Simulation summary

Task: estimate the PET-OMat-S (machine-learned potential) result for Cu substituting for Ti in tetragonal SrTiO3 (I4/mcm) (1 in 8).
Answer: substitution energy E_sub 9.28 eV

Task: estimate the SevenNet-0 (machine-learned potential) result for Ge substituting for In (site 2 of 5) in In5Al2P7 (P1) (1 in 10).
Answer: substitution energy E_sub 0.34 eV

Task: estimate the CAM-B3LYP result for Rb2NiBr4Cl2 (I4/mmm).
Answer: calculated width of the largest electronic gap close to EF 3.454 eV and calculated E_gap (HOMO-LUMO) 3.454 eV

Q: What does DFT-LDA give for YSc3Al4O12 (Pm) (remark: doubtful: it includes the strain energy of another functional's geometry)?
A: The E_form is -3.68 eV atom⁻¹.

Q: What does hybrid DFT (HSE06) give for a (100) slab of LaAgGa2Al (I-4m2) (film thickness 8.5 Å)?
A: The calculated electronic band gap is 0.00 eV.

Task: estimate the PET-MAD-S 1.6 (machine-learned potential) result for a neutral Ru vacancy (site 3 of 4) in Ta2WRu9 (P4/mmm) (48-atom cell, from the pure elements).
Answer: E_form 2.16 eV

Task: estimate the vdW-DF-cx result for the (110) surface of HfIrCoAl (F-43m) (8.7 Å film) (remark: doubtful: it includes the strain energy of another functional's geometry).
Answer: surface energy per unit area 2.40 J/m2

Q: What does DFT (PBEsol) give for ZrPdPtSi2 (I-4m2)?
A: The density of states within about 0.4 eV of the Fermi energy is 0.541 states/eV per atom and the ZrPt2Si2–ZrPd2Si2 mixing energy (I4/mmm endmembers as reference) is -14.00 meV atom⁻¹.

Q: What does DFT (r2SCAN) give for Cu substituting for W in D019 WIr3 (P63/mmc) (1 in 6)?
A: The substitution energy E_sub is 1.43 eV.

Q: What does DFT (r2SCAN) give for YCuO3 (Pbcm)?
A: The calculated electronic band gap is 1.33 eV.

Q: What does HISS give for a (110) slab of La5Ag4Cu (P4/mmm) (film thickness 10.4 Å)?
A: The density of states within about 0.2 eV of the Fermi energy is 0.805 states/eV per atom.

Task: estimate the hybrid DFT (HSE06) result for ordered MgS0.25Se0.75 (Pmn2_1).
Answer: calculated width of the largest electronic gap close to EF 3.802 eV and calculated E_gap (HOMO-LUMO) 3.802 eV